First-principles data

## ZrSi2 [Cmcm], Ge on Zr's site, rich limits set by the pure elements or spontaneous vacancies, ignoring other compounds
optB86b-vdW on r2SCAN geometries results
remark: not checked against measurements
Ge impurity formation energy in the Zr-rich limit, referenced to bulk Ge: 4.23 eV
Ge impurity formation energy in the Si-rich limit, referenced to bulk Ge: 2.22 eV

## hexagonal molybdenum phosphide (MoP) [P-6m2], Mn replacing Mo
optB86b-vdW on r2SCAN geometries results
remark: not checked against measurements
solution energy of Mn relative to bulk Mn and bulk Mo: 0.89 eV

## Fe atom inserted into amorphous Al2O3, q = +1, EF = Eg/2 above the VBM, average of the lowest-energy sites of all cells
r2SCAN+rVV10 on r2SCAN geometries results
remark: not checked against measurements; a learned potential made the glass
dissolution energy relative to bulk Fe: 1.79 eV
solution energy relative to a free iron atom: -3.10 eV

## tetragonal copper dialuminide (CuAl2) [I4/mcm], Re replacing Al
r²SCAN results
remark: not checked against measurements
solution energy of Re relative to bulk Re and bulk Al: 0.94 eV

## Ir atom inserted into amorphous SrTiO3, q = +2, EF = Eg/2 above the VBM, average of the lowest-energy sites of all cells
r²SCAN results
remark: not checked against measurements; a learned potential made the glass
dissolution energy relative to bulk Ir: 2.36 eV
solution energy relative to a free iridium atom: -4.75 eV

## interstitial W in a-SiOₓ with stoichiometry parameter x = 1.5, charge state 0, ground-state site in each structural model, averaged over models
PBEsol on r2SCAN geometries results
remark: not checked against measurements; the glass is a bond-switching model
dissolution energy relative to bulk W: 4.03 eV
solution energy relative to a free tungsten atom: -5.12 eV

## orthorhombic titanium disilicide (TiSi2) [Fddd], Bi replacing Si, chemical-potential range limited by precipitation of the pure elements or by vacancies forming spontaneously, without other compounds as competing phases
PBEsol on r2SCAN geometries results
remark: not checked against measurements
Bi impurity formation energy in the Ti-rich limit, referenced to bulk Bi: 1.39 eV
Bi impurity formation energy in the Si-rich limit, referenced to bulk Bi: 2.39 eV

## hexagonal niobium disilicide (NbSi2) [P6222], interstitial Ti
RPBE on r2SCAN geometries results
remark: not checked against measurements
dissolution energy of Ti, referenced to bulk Ti: 3.76 eV

## cubic tantalum carbide (TaC) [Fm-3m], P bound to the C vacancy, P coordination: 6 Ta, incl. E_f(V_C) vs. elemental C, P source: PH3, H2 released
r2SCAN+rVV10 on rescaled r2SCAN geometries results
remark: not checked against measurements
solution energy without ZPE correction: 2.03 eV
heat of solution with the ZPE correction calculated in r2SCAN: 1.87 eV

## MoSi2 [I4/mmm], Bi on Si's site
RPBE on r2SCAN geometries results
remark: not checked against measurements; may not be converged with the cell's size
solution energy of Bi relative to bulk Bi and bulk Si: 3.97 eV

## orthorhombic dinickel silicide (Ni2Si) [Pnma], Mn replacing Si, chemical-potential range limited by precipitation of the pure elements or by vacancies forming spontaneously, without other compounds as competing phases
RPBE on r2SCAN geometries results
remark: not checked against measurements
Mn impurity formation energy in the Ni-rich limit, referenced to bulk Mn: -0.30 eV
Mn impurity formation energy in the Si-rich limit, referenced to bulk Mn: 1.24 eV

## hexagonal tantalum nitride (TaN) [P-6m2], Ga replacing N
r²SCAN results
remark: not checked against measurements; may not be converged with the cell's size
dissolution energy of Ga with bulk Ga and N2 as reference states: 8.61 eV

## tetragonal Al3Ru2 [I4/mmm], Zn replacing Al, most stable of the symmetry-inequivalent sites, chemical-potential limits from the pure elements or the onset of spontaneous vacancies, other compounds neglected
PBEsol on r2SCAN geometries results
remark: not checked against measurements
Zn impurity formation energy in the Ru-rich limit, referenced to bulk Zn: 0.04 eV
Zn impurity formation energy in the Al-rich limit, referenced to bulk Zn: 1.16 eV

## cubic purple plague (AuAl2) [Fm-3m], Mg replacing Al, chemical-potential range limited by precipitation of the pure elements or by vacancies forming spontaneously, without other compounds as competing phases
PBEsol on r2SCAN geometries results
remark: not checked against measurements
Mg impurity formation energy in the Au-rich limit, referenced to bulk Mg: -0.61 eV
Mg impurity formation energy in the Al-rich limit, referenced to bulk Mg: 0.07 eV

## hexagonal vanadium aluminum carbide (V2AlC) [P63/mmc], Nb replacing Al
PBEsol on r2SCAN geometries results
remark: not checked against measurements
solution energy of Nb relative to bulk Nb and bulk Al: 1.02 eV

## Co atom inserted into amorphous Zr2Al2O7, q = -1, EF = Eg/2 above the VBM, average of the lowest-energy sites of all cells
r2SCAN+rVV10 on r2SCAN geometries results
remark: not checked against measurements; a learned potential made the glass
dissolution energy relative to bulk Co: 3.77 eV
solution energy relative to a free cobalt atom: -1.13 eV

## cubic AlSc [Pm-3m], Re replacing Al
r²SCAN results
remark: not checked against measurements
solution energy of Re relative to bulk Re and bulk Al: -0.25 eV

## cubic AlIr [Pm-3m], Mo replacing Al
RPBE on r2SCAN geometries results
remark: not checked against measurements
solution energy of Mo relative to bulk Mo and bulk Al: 3.40 eV

## tetragonal Ta4N5 [I4/m], Be replacing N, most stable of the symmetry-inequivalent sites, chemical-potential limits from the pure elements or the onset of spontaneous vacancies, other compounds neglected
r²SCAN results
remark: not checked against measurements
Be impurity formation energy in the Ta-rich limit, referenced to bulk Be: 1.03 eV
Be impurity formation energy in the N-rich limit, referenced to bulk Be: 2.59 eV

## tetragonal iridium oxide (IrO2) [P42/mnm], P bound to the O vacancy, P coordination: 3 Ir + 1 O, vacancy E_f included, P ref.: PH3 with H2 evolved, O ref.: pure element
r2SCAN+rVV10 on rescaled r2SCAN geometries results
remark: not checked against measurements
solution energy without ZPE correction: 2.70 eV
heat of solution with the ZPE correction calculated in r2SCAN: 2.55 eV

## an extra Ir atom in amorphous Si4O5N2, charge +1, Fermi level at mid-gap, mean over cells' lowest sites
r²SCAN results
remark: not checked against measurements; a learned potential made the glass
dissolution energy relative to bulk Ir: 3.66 eV
solution energy relative to a free iridium atom: -3.44 eV

## hexagonal hafnium diboride (HfB2) [P6/mmm], Y replacing Hf
PBEsol on r2SCAN geometries results
remark: not checked against measurements; may not be converged with the cell's size
solution energy of Y relative to bulk Y and bulk Hf: 1.26 eV

## cubic rhodium aluminide (RhAl) [Pm-3m], Re replacing Rh
optB86b-vdW on r2SCAN geometries results
remark: not checked against measurements
solution energy of Re relative to bulk Re and bulk Rh: 1.71 eV

## hexagonal zirconium diboride (ZrB2) [P6/mmm], Os replacing B
r²SCAN results
remark: not checked against measurements; may not be converged with the cell's size
solution energy of Os relative to bulk Os and bulk B: 6.38 eV